{"formula": "BaSrMg", "sg": "F-43m", "xc": "PBEsol", "formation energy [eV per atom]": 0.1}
{"formula": "Cs2TlPO4", "sg": "Imm2, orthorhombic", "xc": "MACE-MPA-0 (machine-learned potential)", "formation energy [eV per atom]": -2.0}
{"formula": "Fe3Al2Sn", "sg": "P-3m1, trigonal", "xc": "MACE-MPA-0 (machine-learned potential)", "formation energy [eV per atom]": -0.1}
{"formula": "TiMo2N", "sg": "P4/nmm, tetragonal", "xc": "WC", "remark": "doubtful: it includes the strain energy of another functional's geometry", "formation energy [eV per atom]": -1.0}
{"formula": "TiW3S5Te3", "sg": "P3m1, trigonal", "xc": "GAM", "remark": "doubtful: it includes the strain energy of another functional's geometry", "formation energy [eV per atom]": -0.2}
{"formula": "AlGa2B6", "sg": "R-3m", "xc": "PET-MAD-S 1.6 (machine-learned potential)", "formation energy [eV per atom]": 0.3}
{"formula": "Mg9InSi2", "sg": "P4/mmm, tetragonal", "xc": "HSE06", "remark": "doubtful: it includes the strain energy of another functional's geometry", "formation energy [eV per atom]": 0.0}
{"formula": "HfPd5", "sg": "Cmmm", "xc": "optB88-vdW", "remark": "doubtful: it includes the strain energy of another functional's geometry", "formation energy [eV per atom]": -0.6}
{"formula": "HfZrMo4", "sg": "F-43m, cubic", "xc": "TPSS", "formation energy [eV per atom]": -0.1}
{"formula": "CuGa4AlTe8", "sg": "P-42m", "xc": "PET-OMat-S (machine-learned potential)", "formation energy [eV per atom]": -0.3}
{"formula": "Ba3Sn2O7", "sg": "Cmmm, orthorhombic", "xc": "r2SCAN+rVV10", "formation energy [eV per atom]": -2.6}
{"formula": "Cu3Nb2O8", "sg": "P-1, triclinic", "xc": "rVV10", "remark": "not the ground state; doubtful: it includes the strain energy of another functional's geometry", "formation energy [eV per atom]": -1.7}
{"formula": "La2CF2", "sg": "P-3m1, trigonal", "xc": "r2SCAN", "formation energy [eV per atom]": -2.6}
{"formula": "CdZn3Te2Se2", "sg": "Amm2, orthorhombic", "xc": "PBEsol", "formation energy [eV per atom]": -0.5}
{"formula": "SrMgZn2", "sg": "R-3m, rhombohedral", "xc": "PBEsol", "formation energy [eV per atom]": -0.1}
{"formula": "ScZrSnC", "sg": "P-3m1, trigonal", "xc": "PET-OMat-S (machine-learned potential)", "formation energy [eV per atom]": -0.8}
{"formula": "ZrSc5Ru2Pt4", "sg": "I4/mmm, tetragonal", "xc": "PBEsol", "formation energy [eV per atom]": -1.0}
{"formula": "MgGa2Se4", "sg": "R-3m, rhombohedral", "xc": "r2SCAN+D3(BJ)", "formation energy [eV per atom]": -0.9}
{"formula": "RbCdYBr3Cl3", "sg": "P1, triclinic", "xc": "optB88-vdW", "remark": "doubtful: it relaxed to a cell whose proportions differ from the given one's by over 8%", "formation energy [eV per atom]": -2.0}
{"formula": "TaNiGa", "sg": "I4mm, tetragonal", "xc": "r2SCAN", "formation energy [eV per atom]": -0.3}
{"formula": "MgSnN2", "sg": "I41/amd, tetragonal", "xc": "SG4", "formation energy [eV per atom]": -0.4}
{"formula": "InGa2BAs4", "sg": "Pm, monoclinic", "xc": "r2SCAN", "formation energy [eV per atom]": -0.2}
{"formula": "RuCo5", "sg": "Cmmm, orthorhombic", "xc": "MACE-MPA-0 (machine-learned potential)", "formation energy [eV per atom]": 0.1}
{"formula": "Au2ZnGeSe4", "sg": "I-42m, tetragonal", "xc": "r2SCAN", "formation energy [eV per atom]": -0.2}